CaFeNiAs2 in I-4m2, (100) surface, 7.9 Å film by HSEsol (remark: not the ground state) → computed band-gap energy 0.00 eV